When TaCoNi2Al4 (P4/mmm) is calculated with DFT (PBEsol), the N(E) within ~0.2 eV of EF is 0.426 states/eV per atom, the degree of spin polarisation around EF is 0.12 % and the highest spin magnetic moment among all atomic sites is 0.792 Bohr magnetons.
When La2Pd4GaAl3 (P-4m2, #115) (uniaxial strain ε = -1.2% along [001]) is calculated with r2SCAN meta-GGA, the N(E) within ~0.2 eV of EF is 0.601 states/eV per atom, the E_strain is 0.261 meV/atom and the uniaxial stress σ (positive in tension) is -0.569 GPa.
When Mg5Hg3 (Cmmm, #65) is calculated with r2SCAN meta-GGA, the N(E) within ~0.2 eV of EF is 0.305 states/eV per atom.
When TaSn2SSe5 (P3m1, #156) (-2.25% equibiaxial strain in (0001)) is calculated with TASK, the N(E) within ~0.2 eV of EF is 0.230 states/eV per atom.
We ran OFR2 on BaZnCu2P2 (P-3m1) and found that its N(E) within ~0.2 eV of EF is 0.093 states/eV per atom.
We ran DFT (PBEsol) on Fe5Sn (P4/mmm, #123) and found that its N(E) within ~0.2 eV of EF is 1.034 states/eV per atom, its degree of spin polarisation around EF is -7.50 %, its Voigt–Reuss–Hill shear modulus is 64.27 GPa, its modulus of elasticity (Hill average) is 168.1 GPa, its elastic stiffness c11 is 184.9 GPa and its elastic stiffness c12 is 90.05 GPa.
We ran r2SCAN meta-GGA on RuCo4NiIn2 (R-3m, #166) and found that its N(E) within ~0.2 eV of EF is 0.512 states/eV per atom, its degree of spin polarisation around EF is -26.14 % and its highest spin magnetic moment among all atomic sites is 1.643 Bohr magnetons.
We ran HSE12s on Ir2NiCu2Al5 (Cm, #8) (+3% equibiaxial strain in (010)) and found that its N(E) within ~0.2 eV of EF is 0.291 states/eV per atom.